Simulation summary

α-cristobalite SiO₂(101) with a single-silanol density of 4.9 nm⁻², reaction O-ZrI3* + H2O → O-ZrI2(OH)* + HI (co-reactant's ligand exchange; following O-H* + ZrI4 → O-ZrI3* + HI; the grafted Zr is bonded to one O and one OH of the surface), 1.63 nm² cell; HSE06-D3(BJ)//r²SCAN+rVV10 (remark: not checked against measurements; includes a rearrangement of the surface); adsorption energy before reaction (negative if bound): -1.08 eV
2×2 Al-adatom reconstruction of clean AlN(0001), reaction PH3(g) → PH2* + H* (dissociative adsorption; PH2 goes to the Al rest atom and H to the Al adatom) at an adatom and the nearest rest atom (bare Al and bare Al), 1.00 nm² cell; r²SCAN+rVV10 (remark: not checked against measurements); adsorption energy before reaction (negative if bound): -1.40 eV
β-Si₃N₄(0001) with Cl and NH coverages of 6.0 and 6.0 nm⁻², etch step (*N)2SiCl2 + HCl(g) → (*N)SiCl3 + *NH (HCl breaking the Si-N back bond; once the site has reacted with 1 HCl; the site also has a dative bond to *NH2), 1.50 nm² cell; r²SCAN+rVV10 (remark: not checked against measurements); adsorption energy before reaction (negative if bound): -0.10 eV
clean Si₀.₅Ge₀.₅(100) p(2×2) with asymmetric dimers, etch step CHF3(g) → CHF2 (on 1 Ge) + F (on 1 Si) (CHF3 breaking its C-F bond), 1.22 nm² cell; HSE06-D3(BJ)//r²SCAN+rVV10 (remark: not checked against measurements; one random arrangement of the alloy); adsorption energy before reaction (negative if bound): -0.22 eV; reaction energy (from the separated reactants to the product): -2.02 eV
H-covered (0001̄) surface of InN, reaction Ga(CH3)3(g) + H* → Ga(CH3)2* + CH4(g) (exchange with a surface group; the molecule's C atom bonds to the surface group's H atom, and the rest of the molecule stays on the surface) at a surface N atom, H on three top atoms in four, 1.30 nm² cell; RPBE//r²SCAN+rVV10 (remark: not checked against measurements); adsorption energy before reaction (negative if bound): -0.50 eV; reaction energy (from the separated reactants to the separated products): -0.17 eV; reaction energy (from the separated reactants to the adsorbed products, before desorption): -0.08 eV; desorption energy of the gaseous product: -0.10 eV
H-passivated Ge(111), one H per top Ge, reaction Ge-H* + InMe3 → Ge-InMe2* + CH4 (ligand exchange on a hydrogen-ended surface), 1.25 nm² cell; ωB97M-V//r²SCAN+rVV10 (remark: not checked against measurements); adsorption energy before reaction (negative if bound): -0.44 eV; reaction energy (from the separated reactants to the separated products): -1.38 eV; reaction energy (from the separated reactants to the adsorbed products, before desorption): -1.59 eV; desorption energy of the gaseous product: 0.20 eV
GaF3(01-12) with one added GaF3 unit, ligand transfer F* + HCl → Cl* + HF, which hands Cl to the added Ga atom (originally bonded to 6 F), 2.01 nm² cell; RPBE//r²SCAN+rVV10 (remark: not checked against measurements); adsorption energy before reaction (negative if bound): 0.01 eV; reaction energy (from the separated reactants to the separated products, in the surface's lowest form found): -0.33 eV
amorphous Si2N2O with 1.7 NH2, 3.4 OH and 3.4 NH per nm², reaction NH2* + H2O → OH* + NH3 (surface group's replacement), 1.18 nm² cell; rev-vdW-DF2//r²SCAN+rVV10 (remark: not checked against measurements; one patch of a glass that a learned potential made); adsorption energy before reaction (negative if bound): -0.83 eV; reaction energy (from the separated reactants to the separated products, at the best site found): -0.45 eV
slab of Si(110) whose top-layer atoms are each capped with one H, etch step (*Si)(*SiH)2SiBr + H2O(g) → (*Si)(*SiH)SiBr(OH) + *SiH2 (H2O breaking the Si-Si chain bond), 1.25 nm² cell; r²SCAN+rVV10 (remark: not checked against measurements); adsorption energy before reaction (negative if bound): -0.19 eV; reaction energy (from the separated reactants to the product): 0.65 eV
clean monoclinic ZrO₂(001) surface, etch step SOCl2(g) → Cl (on 2 Zr) + SOCl (on 1 O and 2 Zr), with the surface's Zr-O parted (SOCl2 breaking its S-Cl bond), 1.07 nm² cell; RPBE//r²SCAN+rVV10 (remark: not checked against measurements; the surface is metastable, as it has a lower form); adsorption energy before reaction (negative if bound): 0.00 eV; reaction energy (from the separated reactants to the product): -1.36 eV
hydroxylated monoclinic HfO2(-111), with 2.3 terminal OH and 2.3 bridging OH per nm², reaction Cr(CO)6 → Cr(CO)5* + CO (neutral ligand's displacement), 1.31 nm² cell; HSE06-D3(BJ)//r²SCAN+rVV10 (remark: not checked against measurements; a more strongly bound state lies off this path); adsorption energy before reaction (negative if bound): -0.94 eV
LaF₃ surface with (0001) orientation, ligand transfer F* + AlCl(CH3)2 → CH3* + AlFCl(CH3), which hands CH3 to a top La atom (originally bonded to 9 F; already with 2 CH3 in place of as many F), 1.33 nm² cell; r²SCAN+rVV10 (remark: not checked against measurements); adsorption energy before reaction (negative if bound): -1.88 eV; reaction energy (from the separated reactants to the adsorbed products, before desorption): -1.00 eV